## PdCoNbSi2 in #119
HSE06 hybrid DFT results
remark: doubtful
lowest ω_opt(Γ) (< 0 if imaginary): 101.3 cm^-1

## Ni5Ta in #189, -3% uniaxial strain along [0001]
HSE06 hybrid DFT results
lowest ω_opt(Γ) (< 0 if imaginary): 141.8 cm^-1

## GaAlS2Se in Cm, +1% biaxial strain in the (100) plane, other dimensions held
HSE06 hybrid DFT results
lowest ω_opt(Γ) (< 0 if imaginary): 89.56 cm^-1

## TeO3 in R-3c, +1% uniaxial strain along [0001]
r2SCAN meta-GGA results
lowest ω_opt(Γ) (< 0 if imaginary): 224.4 cm^-1
average high-frequency dielectric constant: 4.580
polarization-averaged long-wavelength refractive index: 2.140